Calculated properties

dissociative attachment process e + TaH2F → F⁻ + TaH2 in the gas phase by B2GP-PLYP-D3(BJ)//ωB97X-D3(BJ) (remark: not checked against measurements; a ground state's spin is unsure) → minimum energy thermochemically required for the reaction at 0 K 3.57 eV
gas-phase reaction Ir(hfac)(CO)2 + H2 → IrH(CO)2 + Hhfac, hfac: hexafluoroacetylacetonato by transition-state theory on PBE0-D3(BJ)//ωB97M-V (remark: not checked against measurements; the saddle lies below the separated products; oxidative addition wasn't searched) → log10(k_obs/s⁻¹) under pseudo-first-order conditions, 100 Pa co-reactant, 200 °C -8.2, log10(k_obs/s⁻¹) under pseudo-first-order conditions, 100 Pa co-reactant, 300 °C -4.8, log10(k_obs/s⁻¹) under pseudo-first-order conditions, 100 Pa co-reactant, 400 °C -2.7
the gas-phase dissociation WCl3(OH)⁻ → WCl3⁻ + OH by ωB97M-V//ωB97X-D3(BJ) (remark: not checked against measurements) → dissociation energy (T = 0 K) 4.44 eV
wurtzite Al0.67Sc0.33N with Ca on 6.25% of the cation sites and compensating vacancies on 2.08% of the N sites, fully relaxed Al29Sc16Ca3N47 supercell, one special quasi-random structure by DFT-PBEsol → stiffened longitudinal acoustic velocity along c 8.32 km s⁻¹
reaction Ru(C6H6)(chd)* → Ru(chd)* + C6H6* on Ru(10-15), chd: 1,3-cyclohexadiene by harmonic transition-state theory on rev-vdW-DF2 (remark: this method missed its lab check on barriers; no saddle, as the path falls straight to the products) → log10 of the forward rate constant in s⁻¹ at 200 °C 12.2, log10 of the forward rate constant in s⁻¹ at 300 °C 12.4, log10 of the forward rate constant in s⁻¹ at 400 °C 12.5, log10 of the site-normalized backward rate constant in s⁻¹ at unit coverages, 300 °C -4.8, log10 of the reactive sticking probability at 300 °C 0.0
the asymmetric 8.9° tilt grain boundary about [111], (0 1 -1)/(1 5 -6) in fcc Cu by DFT-PBEsol (remark: not checked against measurements; a lower structure may exist; may depend on the cell's size) → interfacial energy of the grain boundary 0.56 J m-2
isolated Ru adatom on Ru-doped W(110) (25% substitution in the first layer) by RPBE (remark: not checked against measurements; the added element's arrangement is assumed) → lowest hopping diffusion barrier 0.993 eV
amorphous SiO2 with 4.1 OH per nm², (cyclopentadienyl)tris(dimethylamido)hafnium adsorbed on a full inhibitor layer of butyl(dimethylamino)dimethylsilane (bound by SiMe2(nBu)(NMe2) + H* → SiC6H15* + C2H7N; 2.1 per nm²), 1.45 nm² cell by HSE06-D3(BJ)//r2SCAN+rVV10 (remark: not checked against measurements; one patch of a glass that a learned potential made; the slab has a lower form) → energy of molecular adsorption, with negative values meaning bound -0.83 eV
N dangling bond (backed by two Si) near the interface of Si3N4 on Si(001), 0.0 Å into the Si from interface 2, total charge +1, reaction: N-H + H on an anion → bare N + H2 by DFT-r2SCAN (remark: one path at one site in one model; more than one step, with one saddle converged; only H's modes are counted, with one too many at the saddle; not checked against measurements) → ZPE(TS) − ZPE(initial state), H isotope -0.197 eV, zero-point energy correction to the forward activation energy, with deuterium -0.140 eV, ZPE correction to the reverse activation energy (H) -0.049 eV, ΔZPE‡_rev (D) -0.035 eV, change in reaction energy due to zero-point energy, for hydrogen -0.148 eV, ZPE(final state) − ZPE(initial state), D isotope -0.105 eV
tetragonal (P42/nmc) ZrO2 with Ca on 3.12% of the cation sites and compensating vacancies on 1.56% of the O sites, clamped to the polar phase's (111) plane at +2% biaxial strain, in its own lowest orientation, one quasi-random Zr31CaO63 cell by DFT-r2SCAN (remark: not checked against measurements; the tetragonal cell is distorted, and is tetragonal only on average) → pseudocubic short-axis length 5.137 Å, pseudocubic lattice parameter bpc, with apc ≤ bpc ≤ cpc 5.140 Å, longest pseudocubic lattice parameter 5.258 Å
Ca-alloyed BaTiO3 perovskite with 3 Ca on the Ba sublattice per 8 formula units, one quasi-random cell, stress-free, space group Pmm2, pseudocubic axes a ≤ b ≤ c, single domain at 0 K and fixed strain by DFT (LDA) (remark: the same calculation in r2SCAN+rVV10 missed its lab check; the perovskite cell's tilts and polarity may come from its cation order; the cell is polar, so this may be a frozen ferroelectric's response) → mean static dielectric constant ε0 123, εa(0) 163, static κ along the b axis 175, static εr along c 30.8
bixbyite In2O3, copper substituting for indium, charge +1, spin 3/2, on the In site with 6 O at a mean 2.18 Å, about C1 symmetry, nucleus: Cu with 6 O at 1.99 to 2.08 Å, part of the defect and with the most spin by DD-PBE0 on HSE06 geometries (remark: not checked against measurements; the ground state is unsure) → ⁶³Cu NQCC (eQV_zz/h) 6.05 MHz
clean C54-TiSi2(001), F atom (bonded to C; F-C 1.34 Å; one of 2 alike) of intact adsorbed hexafluoroacetylacetone (enol), coverage = 0.64/nm2 by r2SCAN on r2SCAN+rVV10 geometries (remark: the thin slab distorts; the surface is metastable, as it has a lower form) → Bader charge on F in the ground state -0.66 e, net Bader charge of the core-ionized fluorine atom, core-hole charge included 0.04 e, increase in the adsorbate's Bader electron population with the core hole (an overestimate of the charge transfer) 0.44
clean TiN(100), reaction [C4H9O3P]H* + RuCp2 → [C4H9O3P]Ru(C5H5)* + CpH (RuCp2 = bis(cyclopentadienyl)ruthenium) at a full inhibitor layer of butylphosphonic acid (bound by BuPO3H2 → PC4H10O3* + ½ H2; 5.6 per nm²), 10 Pa gas pressure, 1.78 nm² cell by transition-state theory on r2SCAN+rVV10 (remark: not checked against measurements; from a constrained structure, not a true saddle; with estimated vibrations) → log10 of the reaction probability at 250 °C -86.3
amorphous indium gallium zinc oxide with an atomic ratio of In:Ga:Zn = 1:1:4, O atom (bonded to 1 In and 2 Zn; 3.48 Å from the defect) at an O vacancy (charge 0; the missing O was bonded to 1 In, 1 Ga and 1 Zn; nearest metals Ga at 1.4 Å, In at 1.8 Å, Zn at 2.5 Å, In at 3.5 Å and In at 3.5 Å) by DFT-r2SCAN (remark: such values missed their lab check; a learned potential made the glass) → nuclear quadrupole coupling constant C_Q of ¹⁷O 3.98 MHz, η (EFG) 0.75
CH3C(CH3)O/Ti5Si3(0001) with mixed Si/Ti termination by detailed balance with unit sticking on r2SCAN+rVV10//rev-vdW-DF2 (remark: the same calculation in rev-vdW-DF2 missed its lab check on binding energies; run without spin, with rev-vdW-DF2's change with spin added; the program warned about an electronic state) → log10 of the desorption rate constant in s⁻¹ at 200 °C -12.0, log10 of the desorption rate constant in s⁻¹ at 300 °C -6.7, log10 of the desorption rate constant in s⁻¹ at 400 °C -3.1